Simulation summary

LC-ωPBE-D3(BJ)/SMD//B3LYP-D4 gives the aqueous cleavage of the Zn-O bond of Zn(OH)(H2O)2-OSn(OH)3 (a cluster model of an oxide of In, Ga, Zn or Sn, such as IGZO or ITO) by HF2⁻ (3 further explicit waters, etchant at 1 mol/L, an alternative to the lowest path found, a path on which the metal first binds the new group) (remark: this method missed its lab check; the metal has fewer neighbors than in many solids, so may react far more easily than its film; the metal may hold too few waters; ωB97M-V's barriers on metals are below measured ones; forms with a further bridge, which can be much lower, were left out) a Gibbs free energy of activation ΔG‡ at 25 °C for the greatest climb from the reactants or any previously reached minimum of 44.6 kJ mol⁻¹.
ωB97M-V/C-PCM//B3LYP-D4 gives the aqueous oxidation of the Si-Sb bond of SiH2(OH)-SbH2 (a cluster model of antimony-doped silicon) by ClO⁻ (3 further explicit waters, etchant at 1 mol/L, a second alternative to the lowest path found, multistep oxidation) (remark: this method missed its lab check; only the oxidant's O transfer was searched, and its Cl transfer may be much faster) a Gibbs free energy of activation ΔG‡ at 25 °C for the greatest climb from the reactants or any previously reached minimum of 33.0 kJ mol⁻¹.
r2SCAN-D4/SMD//B3LYP-D4 predicts that the aqueous cleavage of the Sc-O bond of Sc(OH)2(H2O)-OSi(OH)3 (a cluster model of a silicate of Sc) by F⁻ (3 further explicit waters, etchant at 1 mol/L, a path on which the metal first binds the new group) (remark: this method missed its lab check; the metal has fewer neighbors than in many solids, so may react far more easily than its film; the metal may hold too few waters; ωB97M-V's barriers on metals are below measured ones; forms with a further bridge, which can be much lower, were left out) has a Gibbs free energy of activation ΔG‡ at 25 °C for the greatest climb from the reactants or any previously reached minimum of 37.9 kJ mol⁻¹ and a log10 of the pseudo-first-order Eyring rate constant per bond in s⁻¹ at 25 °C and 1 mol/L etchant of 6.2.
ωB97M-V/SMD//B3LYP-D4 gives the rupture of the Si–N linkage upon H2F3⁻ attack on Si(NH2)F2–N(SiH3)2 (a molecular model of silicon nitride) in aqueous media (plus 3 explicit H2O, etchant conc. 1 M, proceeding associatively) (remark: this method missed its lab check; ωB97M-V's Si-N barriers are far below those from measured etch rates) a Gibbs free energy of activation ΔG‡ at 25 °C for the greatest climb from the reactants or any previously reached minimum of 34.9 kJ mol⁻¹, a log10 of the pseudo-first-order Eyring rate constant per bond in s⁻¹ at 25 °C and 1 mol/L etchant of 6.7 and a log10 of the dilute-limit bimolecular TST rate constant per bond in M⁻¹ s⁻¹ at 25 °C of 6.7.
PBE0-D3(BJ)/SMD//B3LYP-D4 gives the reaction in water in which H2O2 oxidizes the Si–H bond of SiH(SiH3)2–H (a molecular model of silicon) (explicit solvation by 6 extra waters, 1 molar etchant, oxidation in more than one elementary step) (remark: this method missed its lab check) a Gibbs free energy of activation ΔG‡ at 25 °C for the greatest climb from the reactants or any previously reached minimum of 132.2 kJ mol⁻¹ and a log10 of the pseudo-first-order Eyring rate constant per bond in s⁻¹ at 25 °C and 1 mol/L etchant of -10.4.
PBE0-D3(BJ)/SMD//B3LYP-D4 gives the TiF3-OSi(OH)3 + HF2⁻ reaction in water (Ti–O bond breaking, Ti silicate cluster model) (3 additional explicit H₂O, etchant at 1 mol L⁻¹, path starting with binding of the new group at the metal center) (remark: this method missed its lab check; the metal has fewer neighbors than in many solids, so may react far more easily than its film; the metal may hold too few waters; ωB97M-V's barriers on metals are below measured ones; forms with a further bridge, which can be much lower, were left out) a Gibbs free energy of activation ΔG‡ at 25 °C for the greatest climb from the reactants or any previously reached minimum of 32.4 kJ mol⁻¹ and a log10 of the pseudo-first-order Eyring rate constant per bond in s⁻¹ at 25 °C and 1 mol/L etchant of 7.1.
PBE0-D3(BJ)/SMD//B3LYP-D4 predicts that the aqueous cleavage of the Si-Si bond of SiH2F-SiH3 (a cluster model of silicon) by HF with H3O⁺ (3 further explicit waters, etchant at 1 mol/L, its parts already together, an alternative to the lowest path found, direct path with no adduct) (remark: this method missed its lab check) has a Gibbs free energy of activation ΔG‡ at 25 °C for the greatest climb from the reactants or any previously reached minimum of 122.3 kJ mol⁻¹.
ωB97M-V/C-PCM//B3LYP-D4 predicts that the wet-etch step in which HF in water breaks the Ge-O bond of the GeO cluster model Ge(OH)-OGeOH (3 additional explicit water molecules, 1 M etchant, associative pathway, not the lowest path found) (remark: this method missed its lab check; rough, as a constrained structure stands in for a saddle) has a Gibbs free energy of activation ΔG‡ at 25 °C for the greatest climb from the reactants or any previously reached minimum of 36.4 kJ mol⁻¹.
LC-ωPBE-D3(BJ)/SMD//B3LYP-D4 predicts that water-mediated cleavage of the Si-O bond of Si(CH2OH)(OH)2-OSiH3 in the aqueous phase (cluster stand-in for a low-k film or silane monolayer) (pure water, 3 explicit water molecules added, via the associative pathway) (remark: this method missed its lab check) has a Gibbs free energy of activation ΔG‡ at 25 °C for the greatest climb from the reactants or any previously reached minimum of 80.0 kJ mol⁻¹ and a decadic logarithm of the Eyring–Polanyi rate per bond in s⁻¹ at 25 °C in neat water of -1.2.
LC-ωPBE-D3(BJ)/SMD//B3LYP-D4 predicts that Si-N bond breaking by H2O, with assistance from H3PO4, in the water-solvated Si(OH)3-NHSi(CH3)3 cluster model of SiCN (plus 3 explicit H2O, etchant conc. 1 M, proceeding associatively) (remark: this method missed its lab check; ωB97M-V's Si-N barriers are far below those from measured etch rates) has a Gibbs free energy of activation ΔG‡ at 25 °C for the greatest climb from the reactants or any previously reached minimum of 41.9 kJ mol⁻¹ and a log10 of the pseudo-first-order Eyring rate constant per bond in s⁻¹ at 25 °C and 1 mol/L etchant of 5.5.
ωB97M-V/SMD//B3LYP-D4 predicts that Si(OSiH3)2(OH)–CH3 + NH2O⁻(aq) (Si–C cleavage, low-k SiCOH cluster model) (3 additional explicit water molecules, 1 M etchant, associative pathway, not the lowest path found) (remark: this method missed its lab check) has a Gibbs free energy of activation ΔG‡ at 25 °C for the greatest climb from the reactants or any previously reached minimum of 150.4 kJ mol⁻¹.
LC-ωPBE-D3(BJ)/SMD//B3LYP-D4 gives aqueous-phase Si-N cleavage by HF + HCl in Si(NHSiH3)F2-NHSiH3 (SiN cluster model) (associative route in 1 M pre-associated etchant with 3 extra explicit solvent waters) (remark: this method missed its lab check; ωB97M-V's Si-N barriers are far below those from measured etch rates) a Gibbs free energy of activation ΔG‡ at 25 °C for the greatest climb from the reactants or any previously reached minimum of 61.1 kJ mol⁻¹ and a base-10 logarithm of the per-bond Eyring rate in s⁻¹ at 25 °C and a pre-associated etchant concentration of 1 mol L⁻¹ of 2.1.
ωB97M-V/SMD//B3LYP-D4 predicts that Si-Si scission of SiH2(NH2)-SiH3 by HF, aqueous phase, Si-rich SiN_x cluster model (plus 3 explicit H2O, etchant conc. 1 M, proceeding associatively) (remark: this method missed its lab check; probably overstates the barrier, as another protonated group would leave first) has a Gibbs free energy of activation ΔG‡ at 25 °C for the greatest climb from the reactants or any previously reached minimum of 84.8 kJ mol⁻¹, a log10 of the pseudo-first-order Eyring rate constant per bond in s⁻¹ at 25 °C and 1 mol/L etchant of -2.1 and a log10 of the dilute-limit bimolecular TST rate constant per bond in M⁻¹ s⁻¹ at 25 °C of 5.4.
PBE0-D3(BJ)/SMD//B3LYP-D4 predicts that Sn-O bond breaking in Sn(CH3)2(OH)-OSn(OH)2CH3 by aqueous HF2⁻, as a cluster model of a tin-oxo resist (3 additional explicit H₂O, etchant at 1 mol L⁻¹, path starting with binding of the new group at the metal center) (remark: this method missed its lab check; the metal has fewer neighbors than in many solids, so may react far more easily than its film; the metal may hold too few waters; ωB97M-V's barriers on metals are below measured ones; forms with a further bridge, which can be much lower, were left out) has a Gibbs free energy of activation ΔG‡ at 25 °C for the greatest climb from the reactants or any previously reached minimum of 38.0 kJ mol⁻¹ and a log10 of the pseudo-first-order Eyring rate constant per bond in s⁻¹ at 25 °C and 1 mol/L etchant of 6.1.
r2SCAN-D4/SMD//B3LYP-D4 predicts that the NH3-facilitated splitting of the Si–N linkage of Si(NH2)2F-N(SiH3)2 (a molecular model of silicon nitride) by water in aqueous media (plus 3 explicit H2O, etchant conc. 1 M, proceeding associatively) (remark: this method missed its lab check; probably overstates the barrier, as another protonated group would leave first; ωB97M-V's Si-N barriers are far below those from measured etch rates) has a Gibbs free energy of activation ΔG‡ at 25 °C for the greatest climb from the reactants or any previously reached minimum of 65.1 kJ mol⁻¹ and a log10 of the pseudo-first-order Eyring rate constant per bond in s⁻¹ at 25 °C and 1 mol/L etchant of 1.4.
LC-ωPBE-D3(BJ)/SMD//B3LYP-D4 predicts that the oxidative attack of H2O2 on the Si–Ge bond of the SiH2(GeH3)–GeH3 cluster model of SiGe in water (one-step oxidation at an etchant concentration of 1 mol/L, without further explicit waters) (remark: this method missed its lab check; ωB97M-V's barriers for Ge and SiGe are far above those from measured etch rates) has a Gibbs free energy of activation ΔG‡ at 25 °C for the greatest climb from the reactants or any previously reached minimum of 179.6 kJ mol⁻¹ and a log10 of the pseudo-first-order Eyring rate constant per bond in s⁻¹ at 25 °C and 1 mol/L etchant of -18.7.
PBE0-D3(BJ)/SMD//B3LYP-D4 predicts that the aqueous cleavage of the Si-Si bond of SiH(OH)2-SiH3 (a cluster model of silicon) by F⁻ with NH4⁺ (3 further explicit waters, etchant at 1 mol/L, its parts already together, associative path) (remark: this method missed its lab check) has a Gibbs free energy of activation ΔG‡ at 25 °C for the greatest climb from the reactants or any previously reached minimum of 50.6 kJ mol⁻¹ and a base-10 logarithm of the per-bond Eyring rate in s⁻¹ at 25 °C and a pre-associated etchant concentration of 1 mol L⁻¹ of 3.9.
ωB97M-V/C-PCM//B3LYP-D4 predicts that the aqueous oxidation of the Ge-Ge bond of Ge(OGeH3)2(GeH3)-GeH3 (a cluster model of germanium under its native oxide) by H2O2 (3 further explicit waters, etchant at 1 mol/L, multistep oxidation) (remark: this method missed its lab check; ωB97M-V's barriers for Ge and SiGe are far above those from measured etch rates) has a Gibbs free energy of activation ΔG‡ at 25 °C for the greatest climb from the reactants or any previously reached minimum of 127.9 kJ mol⁻¹ and a log10 of the pseudo-first-order Eyring rate constant per bond in s⁻¹ at 25 °C and 1 mol/L etchant of -9.6.
ωB97M-V/C-PCM//B3LYP-D4 predicts that the aqueous cleavage of the Ge-O bond of Ge(OH)F2-OGe(OH)3 (a cluster model of GeO2) by HCl (3 further explicit waters, etchant at 1 mol/L, its parts already together, an alternative to the lowest path found, associative path) (remark: this method missed its lab check) has a Gibbs free energy of activation ΔG‡ at 25 °C for the greatest climb from the reactants or any previously reached minimum of 27.2 kJ mol⁻¹.
r2SCAN-D4/SMD//B3LYP-D4 predicts that Ge-H cleavage, GeH2(SiH3)-H cluster for SiGe, water assisted by H3PO4, aqueous (direct mechanism with no adduct intermediate, 3 additional explicit waters, etchant concentration 1 mol/L) (remark: this method missed its lab check; ωB97M-V's barriers for Ge and SiGe are far above those from measured etch rates) has a Gibbs free energy of activation ΔG‡ at 25 °C for the greatest climb from the reactants or any previously reached minimum of 140.7 kJ mol⁻¹ and a log10 of the pseudo-first-order Eyring rate constant per bond in s⁻¹ at 25 °C and 1 mol/L etchant of -11.9.
PBE0-D3(BJ)/SMD//B3LYP-D4 gives HF2⁻(aq) with NH4⁺(aq) cleaving the Si-Si bond of SiH(OH)-Si on an edge of a ten-atom silicon cluster capped with H modelling a (100) surface (associative route in 1 M pre-associated etchant with 3 extra explicit solvent waters) (remark: this method missed its lab check) a Gibbs free energy of activation ΔG‡ at 25 °C for the greatest climb from the reactants or any previously reached minimum of 66.6 kJ mol⁻¹ and a base-10 logarithm of the per-bond Eyring rate in s⁻¹ at 25 °C and a pre-associated etchant concentration of 1 mol L⁻¹ of 1.1.
LC-ωPBE-D3(BJ)/SMD//B3LYP-D4 gives the aqueous cleavage of the Si-O bond of SiF3-OSiH3 (a cluster model of SiO2) by water (2 further explicit waters, in pure water, associative path) (remark: this method missed its lab check) a Gibbs free energy of activation ΔG‡ at 25 °C for the greatest climb from the reactants or any previously reached minimum of 37.0 kJ mol⁻¹ and a decadic logarithm of the Eyring–Polanyi rate per bond in s⁻¹ at 25 °C in neat water of 6.3.
ωB97M-V/SMD//B3LYP-D4 gives the aqueous cleavage of the Si-O bond of Si(OSiH3)2(CH3)-OSiH3 (a cluster model of a low-k organosilicate) by acid hydrolysis with H3O⁺ (3 further explicit waters, etchant at 1 mol/L, an alternative to the lowest path found, associative path) (remark: this method missed its lab check; probably too high, as the hydronium must stay beside the bond) a Gibbs free energy of activation ΔG‡ at 25 °C for the greatest climb from the reactants or any previously reached minimum of 99.2 kJ mol⁻¹.
ωB97M-V/C-PCM//B3LYP-D4 gives rupture of the Hf-O bond in Hf(OH)3-OTi(OH)3, a doped or mixed HfO2 cluster model, by H3PO4 (aq) (explicit solvation by 3 extra H2O, etchant conc. 1 M, alternate mechanism to the lowest found, via initial addition of the new ligand to the metal) (remark: this method missed its lab check; the metal has fewer neighbors than in many solids, so may react far more easily than its film; the metal may hold too few waters; ωB97M-V's barriers on metals are below measured ones; forms with a further bridge, which can be much lower, were left out) a Gibbs free energy of activation ΔG‡ at 25 °C for the greatest climb from the reactants or any previously reached minimum of 85.1 kJ mol⁻¹.
ωB97M-V/SMD//B3LYP-D4 gives aqueous-phase scission of the Si-N linkage of the cluster Si(NHSiH3)2(NH2)-NHSiH3 (model for Si3N4) by HO2⁻, keeping the anion's O-O bond unbroken (plus 3 explicit H2O, etchant conc. 1 M, proceeding associatively) (remark: this method missed its lab check; ωB97M-V's Si-N barriers are far below those from measured etch rates) a Gibbs free energy of activation ΔG‡ at 25 °C for the greatest climb from the reactants or any previously reached minimum of 53.3 kJ mol⁻¹, a log10 of the pseudo-first-order Eyring rate constant per bond in s⁻¹ at 25 °C and 1 mol/L etchant of 3.4 and a log10 of the dilute-limit bimolecular TST rate constant per bond in M⁻¹ s⁻¹ at 25 °C of 3.4.
r2SCAN-D4/SMD//B3LYP-D4 predicts that the wet-etch step in which H3PO4 in water breaks the Si-O bond of the SiO2 cluster model Si(OH)2F-OSi(OH)3 (6 additional explicit water molecules, 1 M etchant, associative pathway, not the lowest path found) (remark: this method missed its lab check) has a Gibbs free energy of activation ΔG‡ at 25 °C for the greatest climb from the reactants or any previously reached minimum of 52.8 kJ mol⁻¹.
r2SCAN-D4/SMD//B3LYP-D4 predicts that aqueous-phase Zn–O bond scission by HF in the Zn(OH)(H2O)2–OIn(OH)2(H2O) cluster model of In-, Ga-, Zn- or Sn-based oxides (IGZO, ITO, etc.) (3 additional explicit H₂O, etchant at 1 mol L⁻¹, path starting with binding of the new group at the metal center) (remark: this method missed its lab check; the metal has fewer neighbors than in many solids, so may react far more easily than its film; the metal may hold too few waters; ωB97M-V's barriers on metals are below measured ones; forms with a further bridge, which can be much lower, were left out) has a Gibbs free energy of activation ΔG‡ at 25 °C for the greatest climb from the reactants or any previously reached minimum of 36.8 kJ mol⁻¹ and a log10 of the pseudo-first-order Eyring rate constant per bond in s⁻¹ at 25 °C and 1 mol/L etchant of 6.3.
ωB97M-V/SMD//B3LYP-D4 predicts that nucleophilic cleavage of the Si–Cl bond in Si(SiH3)3–Cl (a cluster model for Si following a halogen etch) by the F⁻ anion in aqueous media (plus 3 explicit H2O, etchant conc. 1 M, proceeding associatively) (remark: this method missed its lab check; rough, as its top isn't a saddle) has a Gibbs free energy of activation ΔG‡ at 25 °C for the greatest climb from the reactants or any previously reached minimum of 29.4 kJ mol⁻¹ and a log10 of the pseudo-first-order Eyring rate constant per bond in s⁻¹ at 25 °C and 1 mol/L etchant of 7.6.
r2SCAN-D4/SMD//B3LYP-D4 predicts that the Si–O bond cleavage of SiH(CH3)2–OSiH3 by H3PO4 in aqueous solution (cluster model of a silylated oxide or low-k dielectric film) (direct mechanism with no adduct intermediate, 3 additional explicit waters, etchant concentration 1 mol/L) (remark: this method missed its lab check) has a Gibbs free energy of activation ΔG‡ at 25 °C for the greatest climb from the reactants or any previously reached minimum of 87.1 kJ mol⁻¹ and a log10 of the pseudo-first-order Eyring rate constant per bond in s⁻¹ at 25 °C and 1 mol/L etchant of -2.5.
PBE0-D3(BJ)/SMD//B3LYP-D4 predicts that the aqueous cleavage of the Si-N bond of Si(NHSiH3)F2-NHSiH3 (a cluster model of silicon nitride) by OH⁻ with N(CH3)4⁺ (3 further explicit waters, etchant at 1 mol/L, its parts already together, an alternative to the lowest path found, associative path) (remark: this method missed its lab check; the vibrations don't confirm a saddle; ωB97M-V's Si-N barriers are far below those from measured etch rates) has a Gibbs free energy of activation ΔG‡ at 25 °C for the greatest climb from the reactants or any previously reached minimum of 45.3 kJ mol⁻¹.
ωB97M-V/C-PCM//B3LYP-D4 predicts that cleavage of Ge–O in Ge(GeH3)(OH)2–OGeH3 by H3PO4 (aq.), native Ge oxide cluster model (plus 3 explicit H2O, etchant conc. 1 M, proceeding associatively) (remark: this method missed its lab check) has a Gibbs free energy of activation ΔG‡ at 25 °C for the greatest climb from the reactants or any previously reached minimum of 58.5 kJ mol⁻¹ and a log10 of the pseudo-first-order Eyring rate constant per bond in s⁻¹ at 25 °C and 1 mol/L etchant of 2.5.
r2SCAN-D4/SMD//B3LYP-D4 gives the wet-etch step in which H3PO4 in water breaks the Ge-Se bond of the GeSe cluster model GeH2(OH)-SeGeH3 (direct mechanism with no adduct intermediate, 3 additional explicit waters, etchant concentration 1 mol/L) (remark: this method missed its lab check; rough, as its top isn't a saddle) a Gibbs free energy of activation ΔG‡ at 25 °C for the greatest climb from the reactants or any previously reached minimum of 73.4 kJ mol⁻¹ and a log10 of the pseudo-first-order Eyring rate constant per bond in s⁻¹ at 25 °C and 1 mol/L etchant of -0.1.